Computed values

Calculations on the AlCl3 adsorbate on the aluminum-terminated (110) face of Al3Ti already covered by 17.1 additional aluminum atoms per square nanometer (1.4 nm² cell) with RPBE//rev-vdW-DF2 (remark: the same calculation in rev-vdW-DF2 missed its lab check on clean surfaces; the surface itself rearranges) yield an E_ads (negative if bound) of -0.49 eV and a ΔΔE_ads vs. clean surface (positive = weaker binding) of 0.72 eV.

With harmonic transition-state theory on r2SCAN+rVV10//rev-vdW-DF2, we obtain for the reaction IrCp(CO)2* → Ir(cyclo[CCHCHCHCH])(CO)2* + H* on Ir(111) precovered with 5.0 O per nm² (1.61 nm² cell) (remark: the same calculation in rev-vdW-DF2 missed its lab check on clean surfaces' barriers; may be too fast, as any rise to the separated fragments isn't counted) a log10 of the reactive sticking probability at 300 °C, assuming no blocking by the layer of 0.0.

With ωB97M-V/SMD//B3LYP-D4, we obtain for breaking of the silicon-oxygen (Si-O) bond of Si(C6H5)(OH)2-OSiH3, a cluster model of a low-k film or a silane monolayer, by H3PO4 in water (3 further explicit waters, etchant at 1 mol/L, associative path) (remark: this method missed its lab check; in ωB97M-V/SMD it lies below a neighboring minimum, so is no barrier from that side) a G(TS1) − G(separated reactants) for Si–O formation at 25 °C of 52.2 kJ mol⁻¹.

Calculations on the reactant complex of the gas-phase reaction Mo((CH3)3CN)2(N(CH3)2)2 + SiH3OH → Mo((CH3)3CNH)((CH3)3CN)(N(CH3)2)2(OSiH3) (singlet; second reactant: a molecular model of a lone silanol, in its smallest model; surface modeled: silica) with r2SCAN-D4//ωB97X-D3(BJ) (remark: not checked against measurements) yield a ΔH(298 K) relative to separated reactants of -37.8 kJ mol⁻¹.

With HSE06 ΔSCF on r2SCAN+rVV10 geometries, we obtain for a surface Sn atom (bonded to 5 O, and to O of the adsorbate; 1.9 Å below the adsorbate-free surface's top heavy atom) beside reacted MoO2Cl2 (turned into Cl2FMoO2 (with F from the slab, on F and Sn)) on fluorinated rutile-type SnO2(110) with 4.7 F/nm² in on-top sites and 4.7 F/nm² in bridge sites (coverage 0.78 per nm²) (remark: its lab check passed, but had no case like this; other products may be lower) a Sn 3d5/2 relative binding energy (substrate line set to zero) of -0.25 eV.

With rev-vdW-DF2, we obtain for the band of the twist of CH2 bonded to C and N (the lower in wavenumber of 2 such; one mode per cell) at the reacting site after the step O-H* + SiMe3(NEt2) → O-SiMe2(NEt2)* + CH4 on a-SiO2 terminated by OH at an areal density of 4.1 nm⁻² (1.5 nm² cell) (remark: not checked against measurements; one small patch, and a learned potential made the glass; the product may have lower forms) an infrared intensity per cell for polarization perpendicular to the surface of 2.0 km/mol.

With RPBE//rev-vdW-DF2, we obtain for Hf(MeCp)2(CH3) adsorbed on Si-terminated HfSi(210) (axes b < c < a) (remark: the same calculation in rev-vdW-DF2 missed its lab check) a formation energy E_f with respect to solid hafnium and gaseous CH4 and H2 of 13.87 eV.

With r2SCAN+rVV10 + harmonic transition-state theory on rescaled r2SCAN geometries and vibrations, we obtain for Cl_i migration in HfC (Fm-3m) (at rest Cl takes a site of C and pushes that atom out) (remark: not checked against measurements; a lower path may have been missed; most of the impurity would be trapped at vacancies, so a measured diffusivity would be lower) a log10 diffusivity (m²/s, T = 100 °C) of -80.5, a log10 diffusivity (m²/s, T = 400 °C) of -48.2, a log10 diffusivity (m²/s, T = 800 °C) of -33.2, a diffusion activation energy Q (from the slope of the Arrhenius plot at 400 °C) of 5.37 eV and a log10 of the diffusion pre-exponential factor D_0 (m²/s) at 400 °C of -8.0.

With r2SCAN meta-GGA, we obtain for the Cl_O–La_Al complex in α-Al2O3 (R-3c) (charge +1, atom: Cl with 3 Al at 2.14 to 2.24 Å, 1 La at 2.66 Å and 7 O at 2.68 to 2.76 Å, part of the defect) a Cl Bader charge q (ground state) of -0.86 e.

Calculations on B on Si's site next to C on N's site in β-Si3N4 (P63/m) (on the N site with 3 Si neighbours at a mean 1.73 Å, net spin 1 μB at charge +1 and 0 μB at charge 0) with HISS (remark: this method missed its lab check) yield a (0/+) thermodynamic transition level above the valence band edge of 1.81 eV and a (0/+) thermodynamic transition level below the conduction band edge of 4.81 eV.

Calculations on a triply O-backbonded Ge dangling bond near the interface of nitrogen-incorporated GeO2 on Ge(001) (5.1 Å into the amorphous GeO2 from interface 1, total charge 0, reaction: Ge• + H2O → Ge-OH + H) with LC-ωPBE (remark: one path at one site in one model; the released atom ends up bonded, not free; an end point may not be fully relaxed; more than one step, with one saddle converged; not checked against measurements) yield an E_TS − E_IS of 1.68 eV.

With r2SCAN meta-GGA, we obtain for the C_Ge–In_Ge complex in alpha-Ge (at the measured lattice, charge -1, C3v symmetry, local vibrational mode: the 2nd highest of 2, mainly a stretch of In-C) a fraction of the mode's kinetic energy localized on the defect's C atom of 0.95, a fractional contribution to the kinetic energy of the mode from one indium atom located 2.28 Å from the defect carbon of 0.02 and a vibration angle of the defect's C atom from a ⟨111⟩ direction of 0 degrees.

With r2SCAN+rVV10, we obtain for a top Zn atom (originally bonded to 4 Cl) carrying 2 I (the surface has 2 Cl fewer) on ZnCl2(100) (δ polymorph) (1.82 nm² cell) a Bader charge q of the zinc atom of 1.00 e, a sum of the Bader charges of the ligands of -0.76 e, an outward movement of the Zn atom of 0.18 Å, a shortest Zn-surface bond distance, d_min of 2.28 Å and a number of bonds anchoring the zinc atom to the surface that remain of 2.

Calculations on the aqueous Ga(OH)2(H2O)-AsH2 + HF reaction (Ga–As cleavage, GaAs cluster model) (2 further explicit waters, etchant at 1 mol/L, a path on which the metal first binds the new group) with r2SCAN-D4/SMD//B3LYP-D4 (remark: this method missed its lab check; the metal has fewer neighbors than in many solids, so may react far more easily than its film; the metal may hold too few waters; ωB97M-V's barriers on metals are below measured ones) yield an activation free energy at 25 °C (largest rise from the reactants or any earlier minimum) of 65.5 kJ mol⁻¹ and a decadic logarithm of the Eyring–Polanyi rate per bond in s⁻¹ at 25 °C with etchant at 1 mol dm⁻³ of 1.3.

Calculations on the Nb_Hf–H_i complex in monoclinic HfO2 (charge -1, spin 1/2, about C1 symmetry, nucleus: O with 3 Hf at 2.08 to 2.22 Å, 1 H at 2.14 Å and 1 Nb at 2.18 Å, 2.18 Å from the atom with the most spin) with HSE06 hybrid DFT yield an isotropic ¹⁷O HFCC of 3.90 MHz, a ¹⁷O anisotropic hfi parameter (A∥ − a)/2 of -2.99 MHz, an eQV_zz/h at the ¹⁷O nucleus of -1.42 MHz, an asymmetry of the EFG tensor of 0.62, an integrated spin magnetization in the atom's Voronoi volume of 0.025 electrons and a site-projected net spin of p character (PAW sphere) of 0.004 electrons.

With r2SCAN+rVV10, we obtain for an unsupported w-ZnO(0001) film (P6_3mc, 7 cation layers) (2×2 cell, with 2 × (OH⁻ added on the positive face and H⁺ added on the negative face), doped with 1 Ga for Zn and 1 N for O per 36 Å² cell, dopants in the outermost cation layer at the polarization's negative face) (remark: not checked against measurements) a shortest Ga–N distance of 1.90 Å and a mean per-bond change in bond vector at large distances from the dopants of 0.00 Å.